Computed values

## stannous oxide (Pmn2_1)
PBE+D3(BJ) results
theoretical minimum direct energy gap: 1.866 eV
lab value: SnO (P4/nmm): smallest direct gap 2.27 eV

## spinel magnesium orthosilicate, -2% biaxial strain in the (001) plane
PBEsol results
remark: doubtful
mh* (harmonic average over directions): 5.179 mₑ